Formula	Space group	Case	Method	Remark	Result
NiAgCu₄Al₂(112̄0) slab	R3m	film 8.3 angstroms in thickness	r2SCAN	-	surface energy 1.44 J/m2
MgSnO₂(100) slab	Ama2	film 14.5 angstroms in thickness	HISS	-	electron affinity 1.98 eV
In8PAs3Sb4	Pmm2	Mg substituting for In (site 8 of 8), 1 in 16	HSE06	doubtful	net spin moment of the cell 0.000 μB; largest spin moment on one atom 0.000 μB
V₃C₂(0001) slab	R3̄c	film 6.8 angstroms in thickness	r2SCAN	-	density of states within about 0.2 eV of the Fermi level 0.295 states/eV per atom; spin polarisation near the Fermi level 42.98 %; largest spin moment on one atom 1.048 μB
double perovskite Sr₂GaTaO₆	Fm3̄m	neutral strontium monovacancy (VSr), 40-atom supercell, elemental reference states	BLYP	doubtful: it includes the strain energy of another functional's geometry	defect formation energy 7.97 eV
Pd₂AgCu₃	P4/mmm	-	TM	doubtful: it includes the strain energy of another functional's geometry	energy of formation -0.06 eV/atom
HfNbRh₆	P6̄m2	substitutional gold impurity at the rhodium site (AuRh) (site 2 of 2), sublattice concentration 1/18	TM	-	density of states within about 0.4 eV of the Fermi level 0.809 states/eV per atom
CaIrSn(101̄0) slab	P6̄2m	film 6.2 angstroms in thickness	HSE06	-	density of states within about 0.2 eV of the Fermi level 0.196 states/eV per atom
Nb₂Au	Fmmm	-	PET-OMat-S (machine-learned potential)	-	bulk modulus 163 GPa
gahnite (ZnAl₂O₄)	-	substitutional chromium impurity at the aluminum site (CrAl), sublattice concentration 1/8	r2SCANh	-	calculated widest gap near the Fermi level 4.868 eV; calculated gap between filled and empty levels 4.868 eV; net spin moment of the cell 3 μB; largest spin moment on one atom 2.595 μB
Cu₆Zn₅Al(010) slab	Cmmm	film 18.9 angstroms in thickness	HSE06	-	density of states within about 0.2 eV of the Fermi level 0.222 states/eV per atom
CdCN₂	R3̄m	substitutional platinum impurity at the cadmium site (PtCd), sublattice concentration 1/16	AM05	doubtful: it includes the strain energy of another functional's geometry	substitution energy 3.17 eV
ordered Sn₀.₁₈₇₅Ge₀.₄₃₇₅Si₀.₃₇₅	Cm	neutral tin monovacancy (VSn) (site 2 of 3), 32-atom supercell, elemental reference states	PBEsol	-	defect formation energy 1.62 eV
Ca₂Ir₃Si	R3̄m	substitutional arsenic impurity at the silicon site (AsSi), sublattice concentration 1/4	HSE06	-	density of states within about 0.4 eV of the Fermi level 0.393 states/eV per atom
MgMoF₅	C2/c	neutral magnesium monovacancy (VMg), cell size N_atoms = 28	r2SCAN	not the ground state	mean outward shift of the defect site's first shell of neighbours 0.187 Å; largest shift of a host atom 0.418 Å
TiAgCuAl	P4mm	-	LDA	-	density of states within about 0.2 eV of the Fermi level 0.716 states/eV per atom; mean Fermi velocity 3.470 10⁵ m/s